Calculations on Mn solute in tantalum disilicide (TaSi2) [P6222, No. 180] (rich limits set by the pure elements or spontaneous vacancies, ignoring other compounds) with PBEsol on r2SCAN geometries (remark: the same calculation in r2SCAN missed its lab check; this route is in doubt) yield an activation energy for Ta-vacancy-mediated diffusion at equilibrium under Ta-rich conditions, referenced to the most stable site of 9.54 eV and an equilibrium activation energy for diffusion by the Ta vacancy mechanism, relative to its most stable site (Si-rich limit) of 7.06 eV.
With PBEsol on r2SCAN geometries, we obtain for Mo solute in ditantalum nitride (Ta2N) [P-31m, No. 162] (rich limits set by the pure elements or spontaneous vacancies, ignoring other compounds) (remark: the same calculation in r2SCAN missed its lab check) an activation energy for Ta-vacancy-mediated diffusion at equilibrium under Ta-rich conditions, referenced to the most stable site of 6.21 eV and an equilibrium activation energy for diffusion by the Ta vacancy mechanism, relative to its most stable site (N-rich limit) of 4.63 eV.
Calculations on W solute in tantalum monocarbide (TaC) [Fm-3m, No. 225] (rich limits set by the pure elements or spontaneous vacancies, ignoring other compounds) with RPBE on r2SCAN geometries (remark: the same calculation in r2SCAN missed its lab check) yield an activation energy for Ta-vacancy-mediated diffusion at equilibrium under Ta-rich conditions, referenced to the most stable site of 7.21 eV and an equilibrium activation energy for diffusion by the Ta vacancy mechanism, relative to its most stable site (C-rich limit) of 6.79 eV.